{"formula": "H2PO4⁻-induced Si–O bond scission in Si(CH3)3–OSiH3 (low-k OSG cluster model) in aqueous solution", "case": "3 further explicit waters, etchant at 1 mol/L, direct path with no adduct", "xc": "ωB97M-V/C-PCM//B3LYP-D4", "remark": "this method missed its lab check", "Gibbs energy barrier at 25 °C (largest rise from the reactants or any minimum reached first) [kJ/mol]": 117.5, "log10 of the Eyring rate per bond in s⁻¹ (25 °C, 1 mol/L of etchant)": -7.8}
{"formula": "NiAl(110) (clean surface)", "case": "F atom (bonded to 2 Al of the surface; one of 2 alike) of reacted NF3 (split into N (on Al and Ni) and 3 × F (on Al)), coverage 1.08 per nm²", "xc": "r2SCAN+rVV10", "remark": "other products may be lower", "shortest bond length F-Al (to the surface) [Å]": 1.83, "longest bond length F-Al (to the surface) [Å]": 1.96, "height above the adsorbate-free surface's top heavy atom [Å]": 1.5}
{"formula": "N–Si bond cleavage in adsorbed SiN on Rh(211), leaving N* and Si*", "xc": "optB88-vdW//rev-vdW-DF2", "remark": "the same calculation in rev-vdW-DF2 missed its lab check", "activation barrier from the adsorbed reactant [eV]": 0.77}
{"formula": "(2×2) phase of fcc-site O on Ir(111) at 1/4 ML coverage", "case": "C atom (bonded to 2 H, C and S) of intact adsorbed BuSH, coverage 0.98 per nm²", "xc": "r2SCAN on r2SCAN+rVV10 geometries", "Bader charge of C (ground state) [e]": -0.10, "Bader charge of C (with the core hole, counting its charge) [e]": -1.09, "adsorbate's gain of Bader electrons with the core hole (which overstates the charge transfer)": 0.53}